Computed values

Within DFT-LDA, Ni4Pt2PdCo (Pmmm) is found to have a ρ_calc of 13.80 g/cm³, a mean distance to the closest neighbouring atom of 2.504 Å, a unit-cell edge length a of 3.548 Å, a cell parameter along the b axis of 3.654 Å, a c of 7.334 Å and an avg. NN distance at the Pd site (12 neighbors) of 2.604 Å. V2O5 (Pmma) (lattice parameters set to Ta2O5 values) was studied in revTPSS, where its N(E) within ~0.4 eV of E_F equals 0.214 states/eV per atom. Within HSE06@PBE, Na2O (Fm-3m) (+2.4% biaxial strain in the (110) plane) is found to have a calculated band gap E_g of 3.32 eV. Zr2N2O (I4/mmm) was studied in DFT (PBEsol), where its total (electronic + ionic) dielectric constant equals 14.8. SnZrSSe3 (P3m1) (-1% isotropic strain within the (0001) plane) was studied in PBE+D3(BJ), where its volume equals 24.1 Å³/atom. ordered In0.6Ga0.2Al0.2P (Imm2) was studied in r2SCAN meta-GGA, where its volume equals 23.4 Å³/atom. Within DFT (PBEsol), ordered Zr0.5Ti0.5Si2 (F222) (+3% uniaxial deformation along [001]) is found to have a volume of 15.4 Å³/atom. Within MACE-MPA-0 (machine-learned potential), Sn2Au2Nd (I4/mmm) (remark: without LO-TO splitting) is found to have an ω_max(Γ) of 202 cm^-1. YHg (Pm-3m) was studied in DFT (PBE), where its bulk elastic modulus equals 65 GPa. Within rSCAN, ordered Ga0.5Al0.5 (Cm) is found to have a N(E) within ~0.2 eV of E_F of 0.354 states/eV per atom. Within B3LYP, TiPbO3 (I4/mcm) is found to have a calculated band gap E_g of 3.04 eV. ScInN2 (P-3m1) (-1.2% uniaxial strain along [0001]) was studied in PET-MAD-S 1.6 (machine-learned potential), where its volume equals 11.8 Å³/atom. Within DFT (PBE), PdPtSi2 (Pmc21) ((001) in-plane biaxial strain of -3%, no out-of-plane cell relaxation) (remark: doubtful: the k-mesh, or the interpolation on it, may be too coarse) is found to have a N(E) within ~0.2 eV of E_F of 0.245 states/eV per atom. ScTaMn4 (P-6m2) (+2.4% biaxial strain in the (0001) plane) was studied in DFT (PBEsol), where its volume equals 13.2 Å³/atom. Within PBE0@PBE, ordered Mg0.5Zn0.5Se (P63mc) is found to have a calculated band gap E_g of 3.54 eV. Within r2SCAN meta-GGA, a 2D form of ordered Sn0.5Si0.5SSe (under an in-plane biaxial strain of +6%) is found to have a calculated band gap E_g of 0.73 eV. Within DFT (PBEsol), ordered Cd0.5Zn0.5MoO4 (P2) (+1.6% isotropic strain within the (100) plane) is found to have a calculated band gap E_g of 2.24 eV. Within DFT (PBEsol), LuYO3 (P3m1) is found to have a C13 of 106.1 GPa, a C33 of 192.2 GPa, a C44 of 91.64 GPa, a Hill-averaged Poisson ratio of 0.357, a polycrystalline longitudinal elastic wave velocity v_l of 5.274 km/s and a speed of sound (shear waves, polycrystal) of 2.486 km/s. Within SevenNet-0 (machine-learned potential), SnNiAg2 (Pmm2) is found to have a lowest optical phonon frequency at Γ (imaginary shown as negative) of 48.93 cm^-1. ZrO2 (Ccce) (on the lattice of TiO2) was studied in SCAN (remark: doubtful), where its hole effective mass (harmonic mean over directions) equals 1.078 m0. Within HSE06@PBE, ordered AgGa0.5Al0.5O2 (C2/m) (pressure: 5 GPa) is found to have a calculated smallest direct gap of 2.888 eV. PtTiRb4Br12 (P-3m1) was studied in DFT (PBEsol) (remark: doubtful), where its hole effective mass (harmonic mean over directions) equals 1.251 m0. ordered Hf0.5Zr0.5C (P4/mmm) (-4.5% uniaxial deformation along [100]) was studied in DFT-LDA, where its lowest optical phonon frequency at Γ (imaginary shown as negative) equals 186.3 cm^-1. Within PET-OMat-S (machine-learned potential), SiAl2 (P6222) is found to have a formation energy of 0.16 eV/atom.